Relaxed structures from a DFT study of Ru substituting for Ti at the coincidence interface of C54 TiSi2(001) with bcc Ta(110)

They can include metastable forms and reference structures, such as a clean host or a free molecule. Learned potentials proposed many of the starting structures, and made any amorphous part.

A slab (RuSi72Ta60Ti35), relaxed in r2SCAN with the first 33 atoms held:
168
Lattice="7.1153 4.1324 0 -7.2 12.3972 0 0 0 33.49" pbc="T T F"
Ta 2.035 4.507 12.971
Ta -0.79 9.544 13.303
Ta -2.353 11.867 13.297
Ta -1.022 14.981 13.343
Ta 0.564 1.54 13.354
Ta 3.406 1.986 13.377
Ta -0.773 4.052 13.422
Ta 4.842 4.965 13.412
Ta -2.115 6.433 13.356
Ta 0.659 7.025 13.376
Ta 3.507 7.469 13.354
Ta -3.633 8.828 13.431
Ta 0.491 12.584 13.43
Ta 2.095 10.055 13.56
Ta -5.242 11.346 13.56
Si 4.44 3.232 15.46
Si -0.367 5.791 15.47
Si -2.848 10.268 15.456
Si -0.292 11.151 15.455
Si 2.057 1.671 15.593
Ti 2.036 4.512 15.587
Si -3.042 7.256 15.608
Si 2.013 7.353 15.588
Si -0.079 14.169 15.589
Si -0.278 2.968 15.663
Ti 6.833 4.409 15.73
Si 4.355 6.055 15.655
Ti -0.439 8.493 15.702
Ti 4.353 8.743 15.731
Ti -2.695 12.928 15.699
Ti 1.993 12.774 15.815
Si 1.973 9.988 16.05
Si -5.097 11.433 16.051
Ta 1.314 2.972 6.507
Ta 4.163 3.528 6.511
Ta -0.099 5.486 6.513
Ta 2.75 6.041 6.508
Ta 5.589 6.573 6.518
Ta -1.557 7.955 6.532
Ta 1.311 8.522 6.531
Ta 4.16 9.088 6.517
Ta -2.995 10.424 6.543
Ta -0.142 10.983 6.543
Ta 2.704 11.539 6.539
Ta -4.448 12.886 6.529
Ta -1.58 13.453 6.53
Ta 1.274 14.001 6.538
Ta -0.18 16.454 6.515
Ta 0.605 1.456 8.72
Ta -0.818 3.963 8.709
Ta 2.032 4.506 8.686
Ta 4.882 5.051 8.708
Ta -2.239 6.445 8.746
Ta 0.606 7.007 8.72
Ta 3.459 7.557 8.721
Ta -0.834 9.474 8.749
Ta -2.303 11.934 8.747
Ta -3.742 14.402 8.717
Ta -0.898 14.964 8.743
Ta -3.698 8.911 8.771
Ta 2.022 10.036 8.766
Ta -5.159 11.373 8.764
Ta 0.561 12.497 8.77
Ta 1.278 2.922 10.995
Ta 4.162 3.523 11.012
Ta 6.998 4.079 11.043
Ta -0.098 5.489 11.016
Ta 2.787 6.09 10.993
Ta 5.591 6.575 11.049
Ta -1.533 7.944 11.042
Ta 4.182 9.068 11.048
Ta -1.605 13.463 11.036
Ta 1.333 8.558 11.07
Ta -3.012 10.413 11.061
Ta -0.126 10.994 11.063
Ta 2.705 11.528 11.11
Ta -4.469 12.851 11.068
Ta 1.272 14.013 11.108
Si 3.285 3.852 17.736
Si 0.79 5.181 17.741
Ti -1.57 14.864 17.75
Ti 0.882 2.433 17.831
Si -1.466 3.816 17.815
Si 5.544 5.213 17.807
Ti -1.557 6.553 17.764
Ti 3.197 6.598 17.829
Si 0.844 7.957 17.814
Si -1.63 9.287 17.803
Si -1.504 12.123 17.793
Si -3.967 13.459 17.81
Si -3.899 7.968 17.91
Si -6.334 12.12 17.947
Si 0.764 13.444 17.9
Si 3.201 9.305 17.955
Ti -3.858 10.688 17.952
Ti 0.726 10.723 17.955
Ti 3.227 2.469 19.942
Si 5.646 3.844 19.936
Si 3.179 5.169 19.94
Si -1.508 7.953 19.946
Si -1.612 13.466 19.927
Si 0.829 1.083 20.006
Si 0.889 3.865 19.95
Si -1.582 5.176 19.961
Ti 0.838 6.561 19.962
Ti 5.587 6.579 19.979
Si 3.244 7.948 20.022
Si -3.965 9.303 20.041
Si 0.779 9.278 20.005
Ti -1.557 10.706 19.965
Ti 3.186 10.706 20.036
Si -3.918 12.136 19.991
Si 0.84 12.112 20.036
Ti 0.812 14.839 20.02
Si -0.294 1.79 22.108
Si 2.003 3.13 22.109
Ti -0.337 4.52 22.117
Ti 4.418 4.518 22.078
Si -2.673 5.873 22.129
Si 2.058 5.887 22.11
Si -0.371 7.267 22.119
Si 4.377 7.254 22.148
Ti -2.727 8.614 22.119
Ti 2.006 8.643 22.133
Si -5.096 10.005 22.141
Si -0.341 10.032 22.128
Si -2.788 11.375 22.077
Si 1.948 11.392 22.14
Ti -5.145 12.774 22.11
Ti -0.411 12.775 22.108
Si -2.748 14.185 22.057
Si -0.444 15.526 22.08
Si 4.365 3.11 24.205
Ti 6.829 4.486 24.22
Si -0.342 5.916 24.189
Si 4.473 5.864 24.231
Si -2.835 7.233 24.229
Si 2.116 7.22 24.208
Si -2.748 10.032 24.218
Si -5.156 11.376 24.245
Ti -2.77 12.793 24.173
Si -0.362 14.19 24.215
Si 2.11 1.767 24.254
Si -0.332 3.137 24.276
Ti 2.031 4.521 24.313
Ti -0.291 8.669 24.323
Si 2.085 10.077 24.266
Si -0.419 11.422 24.261
Ti 2.017 12.757 24.317
Ti 4.379 8.624 24.391
Ru 0.685 6.849 26.072
Si -1.698 6.371 26.183
Si 5.569 5.087 26.333
Si 2.276 8.755 26.287
Si -1.647 9.584 26.343
Si 0.632 13.485 26.35
Ti 0.847 2.311 26.397
Si -1.412 3.536 26.411
Si 3.299 3.695 26.415
Ti 3.318 6.428 26.418
Ti -3.953 10.656 26.367
Ti 0.783 10.785 26.381
Si -6.26 11.976 26.361
Si -1.657 12.165 26.386
Si -3.927 13.397 26.363
Ti -1.599 14.829 26.356
Si -3.734 7.878 26.464
Si 1.25 4.758 26.96

A slab (RuSi72Ta60Ti35), relaxed in r2SCAN with the first 33 atoms held:
168
Lattice="7.1153 4.1324 0 -7.2 12.3972 0 0 0 33.49" pbc="T T F"
Ta 2.035 4.507 12.971
Ta -0.79 9.544 13.303
Ta -2.353 11.867 13.297
Ta -1.022 14.981 13.343
Ta 0.564 1.54 13.354
Ta 3.406 1.986 13.377
Ta -0.773 4.052 13.422
Ta 4.842 4.965 13.412
Ta -2.115 6.433 13.356
Ta 0.659 7.025 13.376
Ta 3.507 7.469 13.354
Ta -3.633 8.828 13.431
Ta 0.491 12.584 13.43
Ta 2.095 10.055 13.56
Ta -5.242 11.346 13.56
Si 4.44 3.232 15.46
Si -0.367 5.791 15.47
Si -2.848 10.268 15.456
Si -0.292 11.151 15.455
Si 2.057 1.671 15.593
Ti 2.036 4.512 15.587
Si -3.042 7.256 15.608
Si 2.013 7.353 15.588
Si -0.079 14.169 15.589
Si -0.278 2.968 15.663
Ti 6.833 4.409 15.73
Si 4.355 6.055 15.655
Ti -0.439 8.493 15.702
Ti 4.353 8.743 15.731
Ti -2.695 12.928 15.699
Ti 1.993 12.774 15.815
Si 1.973 9.988 16.05
Si -5.097 11.433 16.051
Ta 1.314 2.972 6.507
Ta 4.163 3.527 6.511
Ta -0.099 5.486 6.513
Ta 2.75 6.041 6.508
Ta 5.59 6.573 6.518
Ta -1.556 7.955 6.532
Ta 1.312 8.522 6.531
Ta 4.16 9.088 6.517
Ta -2.995 10.424 6.543
Ta -0.142 10.983 6.543
Ta 2.704 11.539 6.54
Ta -4.447 12.886 6.529
Ta -1.579 13.453 6.53
Ta 1.275 14.002 6.538
Ta -0.18 16.454 6.515
Ta 0.605 1.456 8.72
Ta -0.817 3.963 8.709
Ta 2.032 4.506 8.686
Ta 4.882 5.051 8.707
Ta -2.239 6.445 8.747
Ta 0.606 7.007 8.72
Ta 3.459 7.557 8.721
Ta -0.834 9.474 8.749
Ta -2.303 11.934 8.747
Ta -3.742 14.402 8.718
Ta -0.898 14.964 8.743
Ta -3.698 8.911 8.771
Ta 2.022 10.036 8.767
Ta -5.159 11.373 8.764
Ta 0.561 12.497 8.77
Ta 1.278 2.922 10.995
Ta 4.162 3.523 11.012
Ta 6.998 4.078 11.043
Ta -0.097 5.489 11.017
Ta 2.788 6.09 10.993
Ta 5.591 6.574 11.049
Ta -1.533 7.944 11.043
Ta 4.183 9.068 11.049
Ta -1.605 13.462 11.037
Ta 1.333 8.558 11.071
Ta -3.012 10.414 11.061
Ta -0.126 10.993 11.063
Ta 2.705 11.528 11.111
Ta -4.469 12.851 11.069
Ta 1.273 14.013 11.108
Si 3.283 3.849 17.741
Si 0.793 5.179 17.739
Ti 0.879 2.431 17.832
Si -1.468 3.817 17.814
Si 5.544 5.21 17.806
Ti -1.557 6.554 17.766
Ti 3.196 6.598 17.825
Si 0.835 7.959 17.812
Si -1.627 9.289 17.809
Si -1.5 12.13 17.797
Si -3.97 13.46 17.814
Ti -1.572 14.867 17.754
Si -3.899 7.976 17.908
Si 3.206 9.307 17.948
Ti 0.727 10.73 17.95
Si -6.332 12.119 17.949
Si 0.767 13.45 17.901
Ti -3.855 10.694 17.957
Si 5.65 3.844 19.945
Si 3.177 5.168 19.933
Si -1.511 7.96 19.949
Si -1.617 13.469 19.94
Si 0.832 1.082 20.008
Ti 3.233 2.466 19.954
Si 0.883 3.863 19.951
Si -1.584 5.173 19.96
Ti 0.836 6.56 19.953
Ti 5.589 6.577 19.971
Si 3.242 7.953 20.006
Si 0.783 9.28 19.993
Ti -1.566 10.715 19.971
Ti 3.189 10.709 20.022
Si -3.909 12.138 20.011
Si 0.842 12.115 20.031
Ti 0.81 14.842 20.026
Si -3.963 9.305 20.053
Si -0.299 1.786 22.11
Si 2.004 3.135 22.089
Ti -0.344 4.526 22.12
Ti 4.406 4.505 22.079
Si -2.671 5.917 22.133
Si 2.065 5.901 22.109
Si -0.39 7.24 22.113
Si 4.365 7.246 22.117
Ti -2.719 8.632 22.148
Ti 2.011 8.641 22.114
Si -5.08 10.04 22.144
Si -0.342 10.031 22.09
Si -2.793 11.396 22.126
Si 1.962 11.399 22.12
Ti -5.154 12.779 22.12
Ti -0.391 12.793 22.107
Si -2.738 14.168 22.1
Si -0.45 15.514 22.101
Si 2.049 1.794 24.237
Si 4.357 3.129 24.235
Ti 6.806 4.486 24.235
Si 4.56 5.869 24.205
Ti -0.307 8.694 24.228
Si 2.069 10.05 24.235
Si -0.366 11.391 24.222
Si -0.332 14.17 24.246
Si -0.374 3.138 24.262
Ti 1.992 4.505 24.272
Si -0.28 5.943 24.259
Si -2.896 7.243 24.294
Si 1.915 7.256 24.252
Ti 4.358 8.632 24.279
Si -2.686 10.014 24.3
Si -5.161 11.398 24.28
Ti -2.755 12.794 24.298
Ti 2.007 12.781 24.266
Ru 3.275 6.465 26.046
Si -1.817 6.103 26.122
Si 2.526 8.777 26.308
Si -1.382 12.002 26.327
Si -4.124 13.552 26.348
Ti -1.607 14.81 26.345
Ti 0.811 2.458 26.397
Si -1.641 3.42 26.406
Si 3.38 3.868 26.447
Ti 0.417 7.254 26.421
Si -1.56 9.43 26.445
Ti -3.885 10.741 26.385
Ti 0.857 10.711 26.376
Si -6.28 12.069 26.385
Si 0.771 13.516 26.43
Si 5.606 5.047 26.463
Si -4.237 8.189 26.669
Si 1.367 4.972 26.919
